Within rev-vdW-DF2, atomic O adsorbed on Ir(211) precovered with 1.6 acac per nm² (1.82 nm² cell, acac: acetylacetonate) (remark: the layer has a lower arrangement that the search missed; the search may have missed a lower arrangement of the layer) is found to have a closest O(ads)–Ir(surf) contact of 1.92 angstrom.